Task: estimate the r²SCAN result for RuAl(110) / TaN(0001) (WC type, Ta-terminated) coincidence interface containing interstitial O (1 solute per 1.51 nm², 6:10 surface unit cell match, twist angle 24.7°, TaN strain 1.6% and -0.5%) (remark: not checked against measurements; an idealized interface, with no sites tried inside the TaN; its electronic state is unsure; the host has moments that may be an artifact; the conductor would break within itself first).
Answer: EFS^seg, bulk RuAl interstitial site to TaN fracture surface (negative if bound) -4.74 eV